BaSrCu2P2 (P-3m1, no. 164)
functional: r²SCAN
CIE 1976 lightness: 70
CIELAB red-green coordinate a*: -4
b* coordinate in CIELAB colour space: -1
chroma C*: 4

Cu2In2Sn (C2/c, no. 15)
functional: r²SCAN
resistivity–mean free path product along the worst axis: 17.9 ×10⁻¹⁶ Ω m²

C17H11BCl2F2N2O2 (P-1, no. 2)
functional: r2SCAN+rVV10 shifted to the HSE06 gap
calculated onset energy in excess of the band gap Eg: 0.02 eV
threshold energy for direct absorption of 10 per micrometer: 2.25 eV
direct contribution to the absorption coefficient at 589 nm: 0.00 per μm
maximum theoretical PV efficiency for a 0.5-micrometer-thick absorber (direct absorption only): 10.7 %

Na2MnTiS4 (P2/m)
functional: r²SCAN
mean Bader effective charge QB of Na: 0.86 e
mean Bader effective charge QB of Mn: 1.31 e
mean Bader effective charge QB of Ti: 1.87 e
mean Bader effective charge QB of S: -1.23 e

TiZn2In (P4/mmm, no. 123)
functional: r²SCAN
formation energy from the elements: -0.23 eV per atom

CrMnGaC (R3m)
functional: r²SCAN
formation energy from the elements: -0.10 eV per atom

LaZnFeSnO6 (Pc, no. 7)
functional: r2SCAN+U
occupation n_2p per O atom: 5.1
occupied O 2p band center relative to the valence band maximum: -2.15 eV

LiMnP (P4/nmm, no. 129)
functional: r²SCAN
Mn–P nearest-neighbor distance: 2.42 Å
Li–P nearest-neighbor distance: 2.56 Å

ZnNiMnO4 (P4122, no. 91)
functional: r2SCAN+U
n-type DOS effective mass: 1.1 m₀
conduction band effective density of states Nc at 300 K: 3e+19 per cm³
energy of the next same-spin conduction band above the lowest conduction band: 0.00 eV
energy separation to the opposite-spin conduction band minimum: 0.85 eV
hole effective mass mh*: 1.9 m₀
valence band DOS mass: 3.2 m₀

Y2In2Al (C2/m, no. 12)
functional: r²SCAN
stiffness coefficient c46: -2.0 GPa

K2TlNbBr8 (P-1, no. 2)
functional: r2SCAN+rVV10
formation energy from the elements: -1.28 eV per atom

CH5O3P (P21/c, no. 14)
functional: r2SCAN+rVV10
ΔE(VB1–VB2): 0.00 eV